Simulation summary

With PBEsol on HSE06 geometries, we obtain for the Li(Al)–Ga(Al) center in AlN (aluminum nitride) (charge -1, spin 1/2, about Cs symmetry, nucleus: N with 3 Al at 1.88 to 1.89 Å and 1 Ga at 1.97 Å, 2.97 Å from the atom with the most spin) an isotropic ¹⁴N hyperfine coupling a of 2.50 MHz, an axial ¹⁴N hyperfine coupling b (A∥ = a + 2b) of 2.60 MHz, a quadrupole coupling eQVzz/h of ¹⁴N of 1.17 MHz and a net spin on the atom (in its Voronoi cell) of 0.049 electrons.